Simulation summary

Within r²SCAN+SOC + Boltzmann transport with a constant mean free path, rhombohedral Ni₃Se₂ (r2SCAN-optimized geometry) (remark: not checked against measurements) is found to have a transverse orbital magnetoresistance Δρ/ρ (averaged over three axes, with field times mean free path at 100 T nm) of 0.48 %, a transverse orbital magnetoresistance Δρ/ρ (averaged over three axes, with field times mean free path at 1000 T nm) of 19 %, a longitudinal orbital magnetoresistance Δρ/ρ (averaged over three axes, with field times mean free path at 100 T nm) of 0.15 % and a longitudinal orbital magnetoresistance Δρ/ρ (averaged over three axes, with field times mean free path at 1000 T nm) of 5.2 %. The reaction N-H* + Ru(EtCp)2 → N-Ru(EtCp)* + EtCpH (Ru(EtCp)2 = bis(ethylcyclopentadienyl)ruthenium) on amorphous Si₃N₄ film surface with NH₂ and NH site densities of 4.3 and 4.3 nm⁻², respectively (A = 1.16 nm², P = 10 Pa) was studied in transition-state theory on rev-vdW-DF2//r²SCAN+rVV10 (remark: this method missed its lab check on sticking probabilities; a higher saddle may lie on the way; a lower path may exist; crowded by its periodic images; its edge-sharing tetrahedra may be unusually reactive; one patch of a glass that a learned potential made; the slab has a lower form), where its Arrhenius activation energy of the reaction from the adsorbed state (250 °C) equals 2.29 eV and its log10 of the rate constant of the reaction from the adsorbed state in s⁻¹ (250 °C) equals -9.8. Within LDA on r²SCAN+rVV10 geometries, an unsupported (110) nanosheet comprising 6 cationic layers of t-HfO₂ (P42/nmc) (planes indexed using lattice constants 3.6, 3.6, 5.2 Å, after adsorption of 2 HCl on each face of the 26 Å² cell) (remark: not checked against measurements; it may have no barrier to the lower form; the bare film was held to its symmetry; only metastable) is found to have an energy change from the bare film (per HCl taken up, negative if favorable) of -2.034 eV. a Ga dangling bond (backed by two As and one O) with added F near the interface of Al2O3 on cation-terminated In0.5Ga0.5As(001) (0.4 Å deep in In₀.₅Ga₀.₅As, from interface 1 at its cation-terminated top (001) face bordering Al₂O₃) was studied in r2SCAN (remark: one site in one model; the site was built around H, so may be tight; a lower structure may be missing; not checked against measurements), where its binding energy (positive if bound) relative to interstitial F 6.6 Å into the In0.5Ga0.5As (Fermi level at the VBM of In0.5Ga0.5As) equals 1.81 eV, its binding energy (positive if bound) relative to interstitial F 6.6 Å into the In0.5Ga0.5As (Fermi level at mid-gap of In0.5Ga0.5As) equals 1.81 eV and its binding energy (positive if bound) relative to interstitial F 6.6 Å into the In0.5Ga0.5As (Fermi level at the CBM of In0.5Ga0.5As) equals 1.81 eV. Within transition-state theory on r²SCAN+rVV10, the reaction O-H* + (O)2Zr(C5H5)(NMe2)* → (O)3Zr(C5H5)* + HNMe2 (later ligand exchange; following O-H* + ZrCp(NMe2)3 → O-Zr(C5H5)(NMe2)2* + HNMe2 and then O-H* + O-Zr(C5H5)(NMe2)2* → (O)2Zr(C5H5)(NMe2)* + HNMe2; the grafted Zr is bonded to two O of the surface) on amorphous SiO2 with 4.1 OH per nm² (1.45 nm² cell) (remark: this method missed its lab check on barriers; may be largely strain; one patch of a glass that a learned potential made) is found to have a log10 of the rate constant of crossing the barrier in s⁻¹ (100 °C) of 11.5, a log10 of the rate constant of crossing the barrier in s⁻¹ (200 °C) of 11.8, a log10 of the rate constant of crossing the barrier in s⁻¹ (300 °C) of 11.9 and a log10 of the rate constant of crossing the barrier in s⁻¹ (400 °C) of 12.0. Within r2SCAN, an O atom (bonded to 3 In and 1 Zn; 3.67 Å from the defect) at interstitial H (charge +1; as a hydroxyl; nearest metals Zn at 2.5 Å, Ga at 2.5 Å, In at 2.6 Å, Ga at 2.7 Å and In at 2.8 Å) in amorphous In-Ga-Zn-O (In:Ga:Zn = 2:1:1) (remark: not checked against measurements; a learned potential made the glass; without the cell's charged background, about 0.2 eV higher per unit of positive charge; with the core hole its sign may differ) is found to have an initial-state O 1s binding-energy shift (relative to its element's mean in the defect-free film) of 0.18 eV and an initial-state O 1s binding-energy shift (relative to the same atom without the defect) of 0.04 eV. antipolar orthorhombic (Pbca) HfO₂ doped with 6.25 cat.% Mn, charge-compensated by oxygen vacancies on 3.12% of the O sites (fully relaxed Hf₃₀Mn₂O₆₂ supercell, one special quasi-random structure) was studied in PBEsol (remark: not checked against measurements), where its calculated band gap (counting any defect levels) equals 1.45 eV. An In atom (neighbours O at 2.10, 2.11, 2.14 and 2.14 Å; nearest metal In at 2.93 Å; 1.91 Å from the defect) at an O vacancy (charge +1; the missing O was bonded to 2 In and 1 Zn; nearest metals In at 1.9 Å, In at 1.9 Å, Zn at 2.9 Å, Zn at 3.4 Å and Ga at 3.6 Å) in InGaZnO₄ (amorphous) was studied in r2SCAN (remark: not checked against measurements; a learned potential made the glass; this method's Ga and In couplings were 30 to 70% too small in two measured radicals; the isotropic part lacks core polarization; this form is never the stable one in HSE06), where its isotropic ¹¹⁵In hyperfine coupling equals 1067 MHz, its principal ¹¹⁵In hyperfine value (smallest in size) equals 981 MHz, its principal ¹¹⁵In hyperfine value (middle in size) equals 983 MHz and its principal ¹¹⁵In hyperfine value (largest in size) equals 1236 MHz. atomic N on NH-precovered Ir(111) (3.9 NH/nm²) (A = 1.03 nm²) was studied in optB88-vdW//rev-vdW-DF2 (remark: the same calculation in rev-vdW-DF2 missed its lab check on clean surfaces; the layer rearranges into a lower form than its reference; the search may have missed a lower arrangement of the layer), where its formation energy (against NH3(g) and H2(g)) equals 0.78 eV and its change in adsorption energy from the clean surface (positive if weaker) equals 0.27 eV. Within HSE06-D3(BJ)//r²SCAN+rVV10, the reaction H* + H* → H2(g) (recombinative desorption) at neighbouring atoms of two dimers in one row (Ge-H and Ge-H) on H-terminated Ge(001)-(2×1) with a single P atom as the dimer partner of the first atom (no hydrogen adsorbed on phosphorus, 2.56 nm^2 supercell) (remark: not checked against measurements) is found to have a reaction energy (to the separated products) of 1.53 eV, a reaction energy (to the adsorbed products, before desorption) of 1.43 eV and a desorption energy of the gaseous product of 0.10 eV. Within r²SCAN-D4//ωB97M-V, the gas-phase reaction Mo(OtBu)4 → Mo(OH)(OtBu)3 + Me2C=CH2 (remark: not checked against measurements; the functionals disagree widely; a ground state's spin is unsure; the program warned about an electronic state; the products need a change of spin) is found to have an activation enthalpy at 298 K (one step) of 167.8 kJ/mol. the TS geometry for migration of atomic carbon into the CoAl(110) surface terminated by both Al and Co (C coverage 1.5 atoms/nm², between the most stable subsurface sites at depths of up to 2.15 Å and 2.15–4.3 Å) was studied in rev-vdW-DF2, where its largest displacement of a host atom equals 0.50 Å and its strain energy of the host lattice equals 1.77 eV. wurtzite GaN in which Be replaces 4.17% of the cations and O replaces 4.17% of the anions (zero stress, single Ga₄₆Be₂N₄₆O₂ SQS, homogeneous polarization switching via the nonpolar h-BN-like phase) was studied in r²SCAN+rVV10 (remark: this method missed its lab check; real films switch at far lower fields), where its intrinsic coercive field from the path's steepest slope (forward) equals 37.3 MV/cm and its intrinsic coercive field from the path's steepest slope (backward) equals 37.5 MV/cm. the gas-phase reaction HfF4(SMe2) → HfF4 + Me2S was studied in ωB97M-V//PBE0-D3(BJ) (remark: not checked against measurements), where its bond dissociation enthalpy at 298 K equals 73.9 kJ/mol, its Gibbs energy of reaction at 298 K and 1 bar equals 31 kJ/mol, its Gibbs energy of reaction at 500 K and 1 bar equals 0.0 kJ/mol and its Gibbs energy of reaction at 700 K and 1 bar equals -30 kJ/mol. Ni3Ti-type HfPd₃ (r2SCAN-optimized geometry) was studied in LAK + Boltzmann transport with a constant relaxation time (remark: the same calculation in r2SCAN missed its lab check on Hall coefficients for a constant mean free path; a component's sign depends on the scattering that is assumed), where its ordinary weak-field Hall coefficient at 295 K (negative if electron-like) (field along a) equals 6.80 ×10⁻¹⁰ m³/C, its ordinary weak-field Hall coefficient at 295 K (negative if electron-like) (field along c) equals 26.0 ×10⁻¹⁰ m³/C and its ordinary weak-field Hall coefficient at 295 K (negative if electron-like) (averaged over directions) equals 13.2 ×10⁻¹⁰ m³/C. Within scalar-relativistic r²SCAN, a single gas-phase pair of neutral He and Ga atoms (lowest-lying state found, taken as positive with the positive pole at Ga) is found to have a dipole moment (0.3 Å apart) of 0.06 D, a dipole moment (0.35 Å apart) of -0.02 D, a dipole moment (0.4 Å apart) of -0.13 D, a dipole moment (0.45 Å apart) of -0.26 D, a dipole moment (0.5 Å apart) of -0.41 D and a dipole moment (0.6 Å apart) of -2.87 D. the aqueous-phase reaction of Si(OCH₂CH₃)₃-OCH₂CH₃ with water that breaks the Si–O bond (extra explicit H2O: 3, medium: pure water, mechanism: associative) was studied in r²SCAN-D4/SMD//B3LYP-D4 (remark: this method missed its lab check; the change with temperature is unreliable), where its log10 of the Eyring rate per bond in s⁻¹ (80 °C, in pure water) equals -1.7 and its log10 of the Eyring rate per bond in s⁻¹ (160 °C, in pure water) equals -0.9. H_i in a-In-Ga-Zn-O (In:Ga:Zn = 1:2:1) (hydroxyl form, q = -1, O bound to Ga/Zn at 1.88/2.07 Å, next-closest O to H 2.73 Å away) was studied in r2SCAN (remark: a learned potential made the glass; this method's wavenumbers just missed their lab check), where its harmonic O-H stretch wavenumber equals 3710 cm-1, its O-H bond length equals 0.969 Å and its Bader charge of H equals 0.59 e. the reactant complex of the gas-phase ligand exchange Cu(acac)2 + BH3 → CuH(acac) + BH2OC(CH3)(CHC(CH3)(O)) (doublet; acac: acetylacetonate) was studied in PBE0-D3(BJ)//ωB97X-D3(BJ) (remark: not checked against measurements), where its enthalpy at 298 K relative to the separated reactants equals -87.8 kJ/mol. Within ωB97X-D3(BJ), the vapor-phase conversion of MoOCl₄ and Al(C₂H₅)₃ into MoO(C₂H₅)Cl₃ and Al(C₂H₅)₂Cl by exchange of ligands is found to have an activation entropy at 298 K and 1 bar (from separated reactants, singlet path) of -201.1 J/(mol K) and a zero-point contribution to the activation enthalpy (from separated reactants, singlet path) of 8.3 kJ/mol. the gas-phase dissociative ionization e⁻ + SiH3(dmp) → SiH3⁺ + dmp + 2 e⁻ (dmp: 3-dimethylaminopropyl) was studied in r²SCAN-D4//ωB97X-D3(BJ) (remark: not checked against measurements), where its thermochemical threshold energy at 0 K equals 11.65 eV. the reaction Ti(HCl)NCl2* → TiNCl2* + HCl* on N/Ti-terminated TiN(100) was studied in optB88-vdW//rev-vdW-DF2 (remark: the same calculation in rev-vdW-DF2 missed its lab check; a bond is so stretched that an adsorbate may be little more than its pieces; freeing the products takes more than this barrier; a reactant or product has no intact minimum), where its activation barrier from the adsorbed reactant equals 0.05 eV. ScSi (Cmcm, #63) (Sc-rich by 0.2 at.%) was studied in r²SCAN + dilute-defect thermodynamics (remark: this method missed its lab check on diffusion in compounds; a lower path may exist), where its effective activation energy at 300 °C of diffusion by the Si vacancy, formation plus migration (along a) equals 4.41 eV, its effective activation energy at 300 °C of diffusion by the Si antisite-vacancy pair, formation plus migration (along a) equals 11.62 eV and its effective activation energy at 300 °C of diffusion by the divacancy, formation plus migration (along a) equals 5.46 eV. One impact of a neutral 8 eV He atom on W(100) without adsorbates (incident along the normal, on a line that passes 0.90 Å from W at the top and 1.31 Å from W 1.5 Å below the top, slab at 0 K) was studied in r²SCAN molecular dynamics (remark: one trajectory, not a mean), where its kinetic energy of the atoms that stay (at the run's end, after 117 fs) equals 0.11 eV, its gain in potential energy (at the run's end, after 117 fs) equals 0.28 eV and its energy carried off by the damping that stands for the surrounding solid (at the run's end, after 117 fs) equals 0.02 eV. The reaction S (adatom) + Ge (top layer) → S (top layer) + Ge (adatom) (incorporation of an adatom) on clean germanium (001) surface with a 2×1 reconstruction (surface supercell of 2.56 nm²) was studied in HSE06-D3(BJ)//r²SCAN+rVV10 (remark: not checked against measurements), where its incorporation energy (negative if favourable) equals 0.12 eV. Within HSE06, Mn on Al's site in alpha-Al2O3 (R-3c) (in its lowest form at each charge) (remark: the supercell may bias an open shell's anisotropy; not checked against measurements) is found to have a lowest principal value of the elastic dipole (positive if it expands the crystal) (charge +1, Fermi level at the valence band top) of -0.8 eV, a middle principal value of the elastic dipole (positive if it expands the crystal) (charge +1, Fermi level at the valence band top) of -0.8 eV and a highest principal value of the elastic dipole (positive if it expands the crystal) (charge +1, Fermi level at the valence band top) of 7.3 eV. A hydroxyl's O at interstitial H (charge -1; with two electrons trapped on metals) in amorphous GaZnO_x (Ga/Zn = 1/5) was studied in r2SCAN (remark: such values missed their lab check; a learned potential made the glass; some sites may ionize in a larger cell; most sites include a lasting rearrangement of the glass; most sites are probably less stable than at charge +1), where its size of the quadrupole coupling C_Q of ¹⁷O (mean over 8 sites) equals 5.31 MHz, its size of the quadrupole coupling C_Q of ¹⁷O (lowest of 8 sites) equals 4.61 MHz, its size of the quadrupole coupling C_Q of ¹⁷O (highest of 8 sites) equals 6.81 MHz and its scatter (1σ) of the size of the quadrupole coupling C_Q of ¹⁷O (over 8 sites) equals 0.71 MHz. Within ωB97M-V/SMD//B3LYP-D4 with no outer waters, [Ta(C₁₀H₁₂N₂O₈)(OH)(H₂O)] in water (square antiprismatic, singlet, ligand bound by 2 amine N and 4 carboxyl O; ligand, in any protonation state: ethylenediaminetetraacetate) is found to have a lowest Wiberg bond order from Ta to the ligand's carboxyl O of 0.57, a highest Wiberg bond order from Ta to the ligand's carboxyl O of 0.62, a lowest Wiberg bond order from Ta to the ligand's amine N of 0.34, a highest Wiberg bond order from Ta to the ligand's amine N of 0.39, a Wiberg bond order from Ta to hydroxide of 0.89 and a Wiberg bond order from Ta to water of 0.32. Pt(CH₃)₂(CO)₂/PtSi(011), Si-terminated, axes b < a < c was studied in detailed balance with unit sticking on r²SCAN+rVV10//rev-vdW-DF2 (remark: the same calculation in rev-vdW-DF2 missed its lab check on binding energies), where its log10 of the desorption rate constant in s⁻¹ (200 °C) equals 0.9, its log10 of the desorption rate constant in s⁻¹ (300 °C) equals 3.8 and its log10 of the desorption rate constant in s⁻¹ (400 °C) equals 5.8. the CHNH₂* fragmentation step giving NH₂* + CH* on an Mo(111) slab was studied in rev-vdW-DF2, where its C-N distance in the transition state (breaking bond) equals 1.96 Å, its magnitude of the transition state's imaginary frequency (rigid slab) equals 442 cm-1, its net Bader charge on the adsorbate in the transition state equals -0.96 e and its zero-point correction to the forward barrier equals -0.08 eV. Within rev-vdW-DF2 on r²SCAN+rVV10 geometries, the reaction Si-N + H2 → Si-H + H-N of one molecule with one Si-N bond in non-crystalline SiOCN with 11 atom % H (represented by Si₄₀O₄₀N₁₈C₁₀H₁₄) (minimum over the sampled bonds of this type) (remark: the same calculation in r2SCAN+rVV10 missed its lab check on reaction energies; the glass is a bond-switching model) is found to have a reaction energy (from the free gas and the empty glass, negative if favourable) of -0.13 eV. gaseous TaCl4(NHtBu) (name: (tert-butylamido)tetrachlorotantalum) was studied in ωB97X-D3(BJ), where its Hirshfeld charge on the Ta atom equals 0.64 e, its least positive Hirshfeld charge on one Cl atom equals -0.20 e, its most positive Hirshfeld charge on one Cl atom equals -0.17 e and its Hirshfeld charge on the tert-butylamido ligand equals 0.05 e.